{"formula": "Ga4SeS3", "sg": "Cm", "case": "sheet, 2 layers", "xc": "r²SCAN+D3(BJ)", "cleavage energy E_cl [J/m^2]": 0.27}
{"formula": "ZnGeBr6", "sg": "R3", "case": "nanosheet, 1 layer", "xc": "PET-MAD-S 1.6+D3(BJ) (machine-learned potential)", "cleavage energy E_cl [J/m^2]": 0.22}
{"formula": "Li3AlGa2S6", "sg": "C2", "case": "sheet, 1 layer", "xc": "r²SCAN+D3(BJ)-ATM", "cleavage energy E_cl [J/m^2]": 0.24}
{"formula": "rhombohedral indium zinc sulfide", "case": "nanosheet, 2 layers", "xc": "PET-MAD-S 1.6+D3(BJ) (machine-learned potential)", "cleavage energy E_cl [J/m^2]": 0.60}
{"formula": "monoclinic indium(II) selenide", "sg": "C2/m", "case": "nanosheet, 4 layers", "xc": "PBE+D3", "cleavage energy E_cl [J/m^2]": 0.46}
{"formula": "In3GaTe2Se2", "sg": "Cm", "case": "sheet, 2 layers", "xc": "PET-OMat-S+D3(BJ) (machine-learned potential)", "cleavage energy E_cl [J/m^2]": 0.30}
{"formula": "1T-tantalum disulphide", "sg": "P-3m1", "case": "nanosheet, 3 layers", "xc": "PBE+D3(BJ)", "cleavage energy E_cl [J/m^2]": 0.62}
{"formula": "TiSSe", "sg": "P63mc", "case": "sheet, 1 layer", "xc": "PBE+D3(BJ)", "cleavage energy E_cl [J/m^2]": 0.47}
{"formula": "TiSeTe", "sg": "P3m1", "case": "nanosheet, 3 layers", "xc": "rev-vdW-DF2", "cleavage energy E_cl [J/m^2]": 0.39}
{"formula": "SbBr3 (antimony(III) bromide)", "sg": "C2/m", "case": "nanosheet, 2 layers", "xc": "optB88-vdW", "cleavage energy E_cl [J/m^2]": 0.30}
{"formula": "3R-niobium(IV) selenide", "sg": "R3m", "case": "nanosheet, 2 layers", "xc": "PBE+D3(BJ)", "cleavage energy E_cl [J/m^2]": 0.63}
{"formula": "2H-tungsten(IV) telluride", "case": "nanosheet, 1 layer", "xc": "rev-vdW-DF2", "cleavage energy E_cl [J/m^2]": 0.37}
{"formula": "MoReS2Se2", "sg": "P21/m", "case": "sheet, 2 layers", "xc": "PBE+D3(BJ)", "cleavage energy E_cl [J/m^2]": 0.57}
{"formula": "HfSnS2Se2", "sg": "P2/m", "case": "sheet, 2 layers", "xc": "PET-OMAD-S+D3(BJ) (machine-learned potential)", "cleavage energy E_cl [J/m^2]": 0.60}
{"formula": "InS (indium(II) sulfide)", "sg": "P-6m2", "case": "nanosheet, 4 layers", "xc": "PBE+D3(BJ)", "cleavage energy E_cl [J/m^2]": 0.30}
{"formula": "GeTiO3", "sg": "R-3", "case": "nanosheet, 1 layer", "xc": "rev-vdW-DF2", "cleavage energy E_cl [J/m^2]": 0.18}
{"formula": "BiTeI (bismuth tellurium iodide)", "sg": "P3m1", "case": "nanosheet, 2 layers", "xc": "PBE+D3(BJ)", "cleavage energy E_cl [J/m^2]": 0.32}
{"formula": "ZrTe5 (zirconium pentatelluride)", "sg": "Cmcm", "case": "nanosheet, 1 layer", "xc": "PET-OMat-S+D3(BJ) (machine-learned potential)", "cleavage energy E_cl [J/m^2]": 0.34}
{"formula": "In2SeS", "sg": "R3m", "case": "nanosheet, 2 layers", "xc": "PBE+D3(BJ)", "cleavage energy E_cl [J/m^2]": 0.30}
{"formula": "ReMoSe4", "sg": "Cm", "case": "nanosheet, 2 layers", "xc": "PBE+D3(BJ)", "cleavage energy E_cl [J/m^2]": 0.61}
{"formula": "Bi3SbSe3Te3", "sg": "Pm", "case": "nanosheet, 1 layer", "xc": "PET-MAD-S 1.6+D3(BJ) (machine-learned potential)", "cleavage energy E_cl [J/m^2]": 0.34}
{"formula": "3R-molybdenum(IV) telluride", "sg": "R3m", "case": "nanosheet, 2 layers", "xc": "r²SCAN+rVV10", "cleavage energy E_cl [J/m^2]": 0.36}
{"formula": "Sn3GeS4Se4", "sg": "P3m1", "case": "sheet, 2 layers", "xc": "PBE+D3(BJ)", "cleavage energy E_cl [J/m^2]": 0.36}
{"formula": "MoW2S5Te", "sg": "Cm", "case": "nanosheet, 2 layers", "xc": "PET-OMAD-S+D3(BJ) (machine-learned potential)", "cleavage energy E_cl [J/m^2]": 0.90}
{"formula": "graphite (C)", "sg": "P63/mmc", "case": "sheet, 2 layers", "xc": "DFT-LDA", "cleavage energy E_cl [J/m^2]": 0.19}
{"formula": "BN (boron nitride)", "sg": "P-6m2", "case": "nanosheet, 4 layers", "xc": "rev-vdW-DF2", "cleavage energy E_cl [J/m^2]": 0.39}
{"formula": "Ga4TeSeS2", "sg": "Cm", "case": "nanosheet, 2 layers", "xc": "MACE-MPA-0+D3(BJ) (machine-learned potential)", "cleavage energy E_cl [J/m^2]": 0.33}
{"formula": "Hf3SnSe8", "sg": "P-3m1", "case": "sheet, 1 layer", "xc": "PBE+D3(BJ)", "cleavage energy E_cl [J/m^2]": 0.39}
{"formula": "Ni2P2S3Te3", "sg": "Cm", "case": "sheet, 1 layer", "xc": "DFT-LDA", "remark": "doubtful: it relaxed to a cell whose proportions differ from the given one's by over 8%", "cleavage energy E_cl [J/m^2]": 0.23}
{"formula": "WTaSe4", "sg": "C2/m", "case": "nanosheet, 2 layers", "xc": "PBE+D3(BJ)", "cleavage energy E_cl [J/m^2]": 0.62}
{"formula": "Cu2STe", "sg": "P4mm", "case": "nanosheet, 2 layers", "xc": "DFT-LDA", "cleavage energy E_cl [J/m^2]": 0.73}
{"formula": "Ga2SeS", "sg": "C2/m", "case": "sheet, 2 layers", "xc": "DFT-LDA", "cleavage energy E_cl [J/m^2]": 0.21}